First-principles data

[GGA-PBEsol] ordered Cs1.5Rb0.5Te in #115, +1.5% biaxial strain in the (001) plane: calculated band gap = 1.78 eV